First-principles data

DFT-r2SCAN run on CoNi3Sn4 (P-3m1) finished: atomic volume = 16.9 Å3/atom
DFT-PBEsol run on MoCrGe₄ (F222, no. 22) finished: density = 8.49 g/cm3, energy relative to the most stable decomposition products = 127 meV atom⁻¹, N(EF) = 0.32 per eV per atom
r2SCAN+rVV10 run on CrRuO₅ (P4/n, no. 85) finished: site magnetic moment (max.) = 0.59 μB, saturation magnetic polarisation Js = 0.00 T, FM stabilisation energy against the most favourable competing order = -64 meV per magnetic atom
r2SCAN+U run on CoHfO₃ (P6₃cm, no. 185) finished: formation enthalpy = -2.81 eV atom⁻¹
r2SCAN+rVV10 run on BaSn2Sb2 (Pnma) finished: atomic volume = 33.9 Å3/atom
DFT-r2SCAN run on In₂Ta₂O₅ (Amm2, no. 38) finished: atomic volume = 16.7 Å3/atom
r2SCAN+U run on Cr₂TiO₆ (P2₁, no. 4) finished: site magnetic moment (max.) = 1.90 μB, saturation magnetic polarisation Js = 0.53 T, magnitude of the spin polarization at the Fermi level = 100 %, FM stabilisation energy against the most favourable competing order = 14 meV per magnetic atom
DFT-HSE06 run on NaInSnO4 (P21/c) finished: formation enthalpy = -1.70 eV atom⁻¹
DFT-r2SCAN run on Sc₆MnNi (Imm2, no. 44) finished: site magnetic moment (max.) = 4.01 μB, saturation magnetic polarisation Js = 0.18 T, magnitude of the spin polarization at the Fermi level = 13 %
r2SCANh run on FeVO₃ (R3c, no. 161) finished: calculated Eg = 1.60 eV
DFT-r2SCAN run on Mg₆TcO₈ (Fm3̄m, no. 225) finished: formation enthalpy = -2.69 eV atom⁻¹
DFT-r2SCAN run on MnAlSi (Pnma, no. 62) finished: atomic volume = 11.8 Å3/atom
r2SCAN+DMFT at 600 K with a fixed double counting, paramagnetic run on Heusler Co₂ZnGe, double counting: fixed, bands: r2scan, kelvin: 600 finished: Eg (DMFT, paramagnetic) = 0.0 eV, mass enhancement m*/m from DFT+DMFT = 1.49, DMFT-calculated electronic heat capacity coefficient per f.u. = 7.5 mJ/(mol K²), DMFT long-time local moment along one axis in the paramagnetic state, maximum over sites = 0.20 μB, maximum DMFT instantaneous local moment √⟨m_z²⟩ = 1.33 μB
r2SCAN+rVV10 run on Sr₂Sb(110) surface (I4/mmm, no. 139) finished: WF = 2.00 eV
DFT-r2SCAN run on Cd₃IrO₆ (Ia3̄, no. 206) finished: atomic volume = 13.2 Å3/atom
DFT-r2SCAN run on BeW₂CN₂ (R3m, no. 160) finished: density = 12.23 g/cm3, E_coh = 6.80 eV atom⁻¹, N(EF) = 0.062 per eV per atom
DFT-r2SCAN run on ThMn₂GeSi (I4mm, no. 107) finished: total magnetic moment per atom = 0.00 Bohr magnetons per atom
DFT-PBEsol run on Zr3O (P6222), (20-23) surface finished: WF = 3.09 eV
DFT-r2SCAN run on Cu3Au-type Mn₃Sb finished: incompressibility = 71 GPa
r2SCAN+U run on Sr₂Cu₃FeO₅ (Cmcm, no. 63) finished: density = 4.90 g/cm3, energy relative to the most stable decomposition products = 200 meV atom⁻¹
r2SCAN+rVV10 run on HgBeSe₂ (P3, no. 143) finished: formation enthalpy = -0.54 eV atom⁻¹
r2SCAN+rVV10 run on Au₂HgAs₂ (C2/m, no. 12) finished: atomic volume = 23.0 Å3/atom
DFT-HSE06 run on Mg2Be2ON2 (R-3m) finished: calculated smallest valence-to-conduction band separation at the same k-point = 5.43 eV
r2SCAN+DMFT at 600 K with J = 0.35 eV and a fixed double counting run on TiCr2Al (Fm-3m), j: 0.35, double counting: fixed, bands: r2scan, kelvin: 600 finished: magnetic-ion contribution to the states at the poorer edge of the DMFT gap (0 if there is no gap or a wide band sets it) = 0.00 %